Ga1 La1 Ni2 (R-3m)
functional: r²SCAN
lattice constant a: 4.170 Å
lattice constant c: 14.51 Å
density: 7.436 g/cm³
mean distance to the nearest neighbour: 2.538 Å
shortest distance between two atoms: 2.442 Å

calcite CaCO3 (R-3c)
functional: HSE06
lattice constant a: 5.003 Å
lattice constant c: 17.15 Å
measured: a = 4.99, c = 17.1 Å (calcite)

tetragonal perovskite SrHfO3, substitutional Re impurity at the Hf site (ReHf), 1 of 8 replaced
functional: HSE06
lattice constant a: 5.728 Å
lattice constant c: 8.253 Å
mean distance from the doped site to its 6 nearest neighbours: 2.028 Å
change in volume per atom: -1.031 %

SiP2, S substituting for P (site 2 of 4) in a sheet, 1 in 32
functional: r²SCAN
lattice constant a: 3.470 Å
lattice constant b: 10.18 Å
height between the outermost atoms: 5.606 Å
mean distance from the doped site to its 3 nearest neighbours: 2.263 Å
change in area per atom: -0.099 %

Mg1 Se1 (Pmmn), substitutional Ag impurity at the Mg site (AgMg) (site 2 of 2), 1 of 24 replaced
functional: HSE06
lattice constant a: 4.250 Å
lattice constant b: 13.01 Å
lattice constant c: 6.186 Å
mean distance from the doped site to its 4 nearest neighbours: 2.651 Å
change in volume per atom: 0.357 %

Ca1 O4 Sn1 Zn2 (Pmm2)
functional: HSE06
lattice constant a: 3.560 Å
lattice constant b: 7.085 Å
lattice constant c: 5.152 Å
density: 4.518 g/cm³
mean distance to the nearest neighbour: 2.051 Å
mean distance from Zn to its 4 nearest neighbours: 2.013 Å

Al1 Pt9 Ta2 (P4/mmm), substitutional Nb impurity at the Ta site (NbTa), 1 of 4 replaced
functional: r²SCAN
lattice constant a: 3.948 Å
lattice constant c: 11.84 Å
mean distance from the doped site to its 12 nearest neighbours: 2.795 Å
change in volume per atom: 0.030 %

Bi1 I6 Na1 Tl2 (R3), substitutional Pb impurity at the Tl site (PbTl) (site 1 of 2), 25% Pb doping
functional: r²SCAN
lattice constant a: 8.510 Å
lattice constant c: 21.19 Å
mean distance from the doped site to its 6 nearest neighbours: 3.274 Å
change in volume per atom: -0.045 %

Ba2 La1 O6 Ta1 (C2/m), substitutional Sr impurity at the La site (SrLa), 1 of 4 replaced
functional: r²SCAN
lattice constant a: 10.52 Å
lattice constant b: 6.093 Å
lattice constant c: 6.176 Å
mean distance from the doped site to its 6 nearest neighbours: 2.438 Å
change in volume per atom: 0.240 %

As1 Ga4 N3 (Pmn21)
functional: r²SCAN
lattice constant a: 3.336 Å
lattice constant b: 11.98 Å
lattice constant c: 5.459 Å

LaAg3Zn2 (P63/mmc)
functional: r²SCAN
lattice constant a: 4.564 Å
lattice constant c: 13.49 Å
density: 8.098 g/cm³
mean distance to the nearest neighbour: 2.791 Å
shortest distance between two atoms: 2.642 Å

SnPt2S2Se4 (Cm)
functional: r2SCAN+D3(BJ)
lattice constant a: 19.13 Å
lattice constant b: 3.698 Å
lattice constant c: 5.640 Å

Be1 Te2 Zn1 (Pna21)
functional: HSE06
lattice constant a: 7.161 Å
lattice constant b: 8.316 Å
lattice constant c: 6.834 Å
density: 5.380 g/cm³
mean distance to the nearest neighbour: 2.493 Å
shortest distance between two atoms: 2.438 Å

Al1 Cu1 Ni1 Zr1 (F-43m), substitutional Ga impurity at the Al site (GaAl), 1 of 8 replaced
functional: r²SCAN
lattice constant a: 6.136 Å
mean distance from the doped site to its 8 nearest neighbours: 2.685 Å
change in volume per atom: -0.132 %

orthorhombic MgSiN2 (Pna21), substitutional Mn impurity at the Mg site (MnMg), 1 of 8 replaced
functional: r²SCAN
lattice constant a: 5.271 Å
lattice constant b: 6.457 Å
lattice constant c: 4.997 Å
mean distance from the doped site to its 4 nearest neighbours: 2.115 Å
change in volume per atom: 0.299 %

PbCd2Se3 (C2/c)
functional: r²SCAN
lattice constant a: 7.150 Å
lattice constant b: 12.47 Å
lattice constant c: 7.127 Å

Al6 Co1 Cu2 Ru1 (P3m1)
functional: r²SCAN
lattice constant a: 4.097 Å
lattice constant c: 9.978 Å

Co1 Fe3 Ni3 Pt1 (P4mm), substitutional Pd impurity at the Ni site (PdNi) (next to 4 Fe, 4 Ni and 4 Pt), 1 of 12 replaced
functional: PBEsol
lattice constant a: 3.570 Å
lattice constant c: 7.246 Å
mean distance from the doped site to its 12 nearest neighbours: 2.601 Å
change in volume per atom: 1.391 %

C3 Ce2 Ni5 (P4/mbm), substitutional Si impurity at the C site (SiC) (7-fold site), 1 of 12 replaced
functional: PBEsol
lattice constant a: 8.305 Å
lattice constant c: 3.840 Å
mean distance from the doped site to its nearest neighbour: 1.729 Å
change in volume per atom: 2.602 %

Mg3HgSe4 (P-43m)
functional: r²SCAN
lattice constant a: 6.003 Å

YRhSb (F-43m), La substituting for Y, 1 in 8
functional: r²SCAN
lattice constant a: 6.551 Å
mean distance from the doped site to its 4 nearest neighbours: 2.885 Å
change in volume per atom: 1.372 %

Al1 Cu1 Rh1 Sc1 (F-43m), substitutional Ni impurity at the Rh site (NiRh), 1 of 8 replaced
functional: r²SCAN
lattice constant a: 6.182 Å
mean distance from the doped site to its 8 nearest neighbours: 2.645 Å
change in volume per atom: -0.638 %

Al1 Nb2 Sc1 (P4/mmm), substitutional Zr impurity at the Sc site (ZrSc), 1 of 8 replaced
functional: r²SCAN
lattice constant a: 4.012 Å
lattice constant c: 4.580 Å
mean distance from the doped site to its 12 nearest neighbours: 2.980 Å
change in volume per atom: 0.157 %

Co1 Fe1 In1 Ti1 (F-43m)
functional: r²SCAN
lattice constant a: 6.011 Å
density: 8.487 g/cm³
mean distance to the nearest neighbour: 2.603 Å
mean distance from Co to its 8 nearest neighbours: 2.603 Å

Al2 Au4 Cu1 Mg1 (R-3m)
functional: r²SCAN
lattice constant a: 4.474 Å
lattice constant c: 21.96 Å
density: 12.17 g/cm³
mean distance to the nearest neighbour: 2.692 Å
shortest distance between two atoms: 2.678 Å

Al2 Ga3 N4 P1 (Cm), substitutional Pb impurity at the Ga site (PbGa) (next to 4 N), 1 of 9 replaced
functional: r²SCAN
lattice constant a: 5.721 Å
lattice constant b: 3.304 Å
lattice constant c: 13.83 Å
mean distance from the doped site to its 4 nearest neighbours: 2.382 Å
change in volume per atom: 3.511 %

Cu1 O4 Rh1 Zn1 (Imma), substitutional Cd impurity at the Zn site (CdZn), 1 of 4 replaced
functional: r²SCAN
lattice constant a: 5.735 Å
lattice constant b: 6.068 Å
lattice constant c: 8.950 Å
mean distance from the doped site to its 4 nearest neighbours: 2.148 Å
change in volume per atom: 2.780 %

Cd5 S8 Zn3 (P3m1)
functional: r²SCAN
lattice constant a: 4.011 Å
lattice constant c: 26.58 Å

KP2BiSe6 (P21)
functional: HSE06
lattice constant a: 7.027 Å
lattice constant b: 7.925 Å
lattice constant c: 10.46 Å

RuRh2Pd (P4/mmm)
functional: r²SCAN
lattice constant a: 2.695 Å
lattice constant c: 7.685 Å

In2 N1 P1 (Pmm2), substitutional Sb impurity at the N site (SbN) (site 2 of 2), 1 of 6 replaced
functional: r²SCAN
lattice constant a: 3.954 Å
lattice constant b: 11.96 Å
lattice constant c: 5.497 Å
mean distance from the doped site to its 4 nearest neighbours: 2.694 Å
change in volume per atom: 7.890 %

alpha-P3N5 (C2/c), Ge substituting for P (site 1 of 2), 1 in 12
functional: r²SCAN
lattice constant a: 8.173 Å
lattice constant b: 5.876 Å
lattice constant c: 9.283 Å
mean distance from the doped site to its 4 nearest neighbours: 1.784 Å
change in volume per atom: 2.095 %